Calculated properties

[r2SCAN] VMoIrPt (Pmmm): shear modulus = 170 GPa, tensile modulus = 429 GPa, ν = 0.26, ρ = 15.4 g/cc, bulk modulus B = 299 GPa, universal anisotropy = 0.71
[r2SCAN] La4RhPt3 (Pmm2, no. 25): shear modulus = 21.6 GPa, tensile modulus = 59.9 GPa, ν = 0.39, ρ = 10.4 g/cc, bulk modulus B = 87.2 GPa, universal anisotropy = 0.99
[r2SCAN] vanadium digermanide (VGe2) (P6222, no. 180): shear modulus = 114 GPa, tensile modulus = 271 GPa, ν = 0.19, ρ = 7.52 g/cc, bulk modulus B = 144 GPa, universal anisotropy = 0.04
[r2SCAN] Ba2BiTeO6 (Fm-3m, no. 225): shear modulus = 57.8 GPa, tensile modulus = 150 GPa, ν = 0.30, ρ = 7.19 g/cc, bulk modulus B = 125 GPa, universal anisotropy = 0.60
[r2SCAN] ZrCuGa (P-6m2, no. 187): shear modulus = 84.7 GPa, tensile modulus = 209 GPa, ν = 0.23, ρ = 7.53 g/cc, bulk modulus B = 131 GPa, universal anisotropy = 0.12
[r2SCAN] MnCo (Pm-3m): shear modulus = 116 GPa, tensile modulus = 294 GPa, ν = 0.26, ρ = 8.24 g/cc, bulk modulus B = 205 GPa, universal anisotropy = 0.28
[r2SCAN] Mg2Pt8Sb (P4/mmm, no. 123): shear modulus = 76.2 GPa, tensile modulus = 202 GPa, ν = 0.33, ρ = 16 g/cc, bulk modulus B = 194 GPa, universal anisotropy = 0.39
[r2SCAN] La3Cu2Ag2 (C2/m, no. 12): shear modulus = 13.2 GPa, tensile modulus = 36.7 GPa, ν = 0.39, ρ = 7.09 g/cc, bulk modulus B = 56.3 GPa, universal anisotropy = 0.74
[r2SCAN] Sc2HfTiN4 (P2/m, no. 10): shear modulus = 188 GPa, tensile modulus = 449 GPa, ν = 0.20, ρ = 7.08 g/cc, bulk modulus B = 246 GPa, universal anisotropy = 0.01
[r2SCAN+U] NiSn(BO3)2 (R-3, no. 148): shear modulus = 92.3 GPa, tensile modulus = 236 GPa, ν = 0.28, ρ = 5.17 g/cc, bulk modulus B = 170 GPa, universal anisotropy = 0.68
[r2SCAN] Y2Au2In (P4/mbm, no. 127): shear modulus = 35.6 GPa, tensile modulus = 94.3 GPa, ν = 0.32, ρ = 9.74 g/cc, bulk modulus B = 89.1 GPa, universal anisotropy = 0.44
[r2SCAN] Sc3ZrAu4 (R-3m, no. 166): shear modulus = 32.7 GPa, tensile modulus = 89.9 GPa, ν = 0.38, ρ = 10.8 g/cc, bulk modulus B = 120 GPa, universal anisotropy = 0.64
[r2SCAN+U] orthorhombic gadolinium chromite: shear modulus = 102 GPa, tensile modulus = 262 GPa, ν = 0.28, ρ = 7.63 g/cc, bulk modulus B = 203 GPa, universal anisotropy = 0.17; vs expt.: density = 7.662 g/cm³ (perovskite, from unit-cell volume)
[r2SCAN] Mg2Ir2Al (P4/mbm): shear modulus = 60.8 GPa, tensile modulus = 158 GPa, ν = 0.30, ρ = 9.13 g/cc, bulk modulus B = 125 GPa, universal anisotropy = 0.92
[r2SCAN+rVV10] ordered Ba0.5Sr1.5Pt (C2/m, no. 12): shear modulus = 8.8 GPa, tensile modulus = 23.1 GPa, ν = 0.30, ρ = 5.55 g/cc, bulk modulus B = 18.5 GPa, universal anisotropy = 0.71
[r2SCAN+rVV10] Ba4SnP4 (P42/nmc): shear modulus = 20.1 GPa, tensile modulus = 52.3 GPa, ν = 0.30, ρ = 4.45 g/cc, bulk modulus B = 43.3 GPa, universal anisotropy = 0.31
[r2SCAN] Ti8GaGe2 (C2/m, no. 12): shear modulus = 51.0 GPa, tensile modulus = 133 GPa, ν = 0.30, ρ = 5.47 g/cc, bulk modulus B = 110 GPa, universal anisotropy = 3.9
[r2SCAN] Sc12Co6Ga (Im-3, no. 204): shear modulus = 40.8 GPa, tensile modulus = 104 GPa, ν = 0.27, ρ = 4.49 g/cc, bulk modulus B = 76.0 GPa, universal anisotropy = 0.00
[r2SCAN] Ba2Pd4AuGe3 (P-4m2, no. 115): shear modulus = 19.2 GPa, tensile modulus = 53.7 GPa, ν = 0.40, ρ = 8.65 g/cc, bulk modulus B = 86.6 GPa, universal anisotropy = 0.99
[r2SCAN+U] Ca2Fe22O33 (P1, no. 1): shear modulus = 68.3 GPa, tensile modulus = 181 GPa, ν = 0.32, ρ = 4.82 g/cc, bulk modulus B = 169 GPa, universal anisotropy = 0.10
[r2SCAN] Sc5Al2As (I4/mcm): shear modulus = 47.7 GPa, tensile modulus = 118 GPa, ν = 0.23, ρ = 3.57 g/cc, bulk modulus B = 73.6 GPa, universal anisotropy = 0.79
[r2SCAN] Mo4N3 (Imm2, no. 44): shear modulus = 185 GPa, tensile modulus = 473 GPa, ν = 0.28, ρ = 9.31 g/cc, bulk modulus B = 356 GPa, universal anisotropy = 0.04
[r2SCAN] Pd2AuO4 (I41/a, no. 88): shear modulus = 57.6 GPa, tensile modulus = 153 GPa, ν = 0.33, ρ = 9.30 g/cc, bulk modulus B = 150 GPa, universal anisotropy = 0.29
[r2SCAN] Ti4SnC2Sb (P-6m2, no. 187): shear modulus = 80.7 GPa, tensile modulus = 204 GPa, ν = 0.27, ρ = 6.35 g/cc, bulk modulus B = 145 GPa, universal anisotropy = 0.25